PbSnSeTe (P4/mmm), +1.5% (001) biaxial strain by MACE-MPA-0 (machine-learned potential) => ΔE vs. the undeformed cell 4.264 meV per atom, mean in-plane stress σ_∥ (positive = tensile) 1.379 GPa
hexagonal La₂O₃ (P3̄m1), -2.4% (0001) biaxial strain by GGA-PBE => ΔE vs. the undeformed cell 14.55 meV per atom, mean in-plane stress σ_∥ (positive = tensile) -5.957 GPa
ZrSi₂O₆ (C2), uniaxial strain ε = +1.2% along [010] by PET-MAD-S 1.6 (machine-learned potential) => ΔE vs. the undeformed cell 0.337 meV per atom, σ_uniaxial (tensile > 0) 0.579 GPa
Ge₄SSe₇ (C2), +1.5% (010) biaxial strain, out-of-plane dimension fixed by r²SCAN => ΔE vs. the undeformed cell 2.222 meV per atom, mean in-plane stress σ_∥ (positive = tensile) 0.828 GPa
Sn₂GeTe₃ (P3̄m1), uniaxial strain ε = +2.4% along [11̄00] by GGA-PBE => ΔE vs. the undeformed cell 3.123 meV per atom, σ_uniaxial (tensile > 0) 1.420 GPa
LaYO₃ (P3m1), +2.25% (101̄0) biaxial strain, out-of-plane dimension fixed by GGA-PBE => ΔE vs. the undeformed cell 10.77 meV per atom, mean in-plane stress σ_∥ (positive = tensile) 5.044 GPa
MgScGaO4 (R3m), -1.5% biaxial strain in the (0001) plane by r²SCAN => ΔE vs. the undeformed cell 5.582 meV per atom, mean in-plane stress σ_∥ (positive = tensile) -5.028 GPa
Ni₃Zn₃Ge₂ (Pmm2), [001]–[010] shear strain: +3.38% by PET-OMAD-S (machine-learned potential) => ΔE vs. the undeformed cell 2.127 meV per atom, shearing stress 1.626 GPa